| Compound | Space group | Method | Energy at which direct absorption first reaches 1 per micrometre [eV] | Computed offset of the absorption onset above the band gap [eV] | Energy at which direct absorption first reaches 10 per micrometre [eV] | Absorption coefficient at 589 nm from direct transitions [per μm] | Ideal solar cell efficiency η (thickness L = 0.5 μm, direct absorption) [%] |
|---|---|---|---|---|---|---|---|
| PbLiCsCl₄ | P2₁/m | r²SCAN+rVV10 shifted to the HSE06 gap | 5.06 | 0.11 | 5.18 | 0.00 | 0.0 |